CaY2Mg (space group P4mm) by r2SCAN => E_form 0.0 eV/atom
monoclinic Co5Pt (space group Cm) by r2SCAN => E_form 0.0 eV/atom
tetragonal Ti3Rh2Zn (space group P4/mmm) by r2SCAN => E_form -0.6 eV/atom
hexagonal Hf4AuPN2 (space group P-6m2) by r2SCAN => E_form -1.4 eV/atom
triclinic Ca4MgAl2Si3O14 (space group P1) by r2SCAN => E_form -3.3 eV/atom
cubic CsCmO3 (space group Pm-3m) by r2SCAN => E_form -2.2 eV/atom
CaIrGa5 (space group P4/mmm) by r2SCAN => E_form -0.5 eV/atom
monoclinic C13H12N2O4 (space group P2_1) by r2SCAN+rVV10 => E_form -0.2 eV/atom
rhombohedral HfTa2Co9 (space group R-3m) by r2SCAN => E_form -0.1 eV/atom
monoclinic La2B2C3 (space group C2/m) by r2SCAN => E_form -0.4 eV/atom
monoclinic Rb2ScSi4O10F (space group P2_1/m) by r2SCAN => E_form -3.1 eV/atom
tetragonal Cs2NpBr5Cl (space group I4mm) by r2SCAN+rVV10 => E_form -2.0 eV/atom